Compound; Symmetry; Case; Theory; Remark; Smallest-magnitude principal value of the ¹⁷O hyperfine tensor [MHz]; Principal component of A(¹⁷O) with the second-largest magnitude [MHz]; Oxygen-17 hyperfine interaction tensor eigenvalue farthest from zero [MHz]; Core contribution to the ¹⁷O Fermi contact term [MHz]
monoclinic HfO2; P21/c; In on Hf's site next to Ti on Hf's site, charge 0, spin 1/2, about C1 symmetry, nucleus: O with 3 Hf at 2.14 to 2.22 Å and 1 Ti at 2.27 Å, 2.85 Å from the atom with the most spin; HSE; a lower, rearranged state exists; -0.87; -0.90; -10.6; 2.46
alpha-aluminum(III) oxide; -; defect pair of Mg incorporated on the Al sublattice and Y incorporated on the Al sublattice (MgAl–YAl), charge +2, spin 3/2, about C1 symmetry, nucleus: O with 3 Al at 1.89 to 2.14 Å, with the most spin; HSE; -; 20.0; 20.3; -92.5; 31.8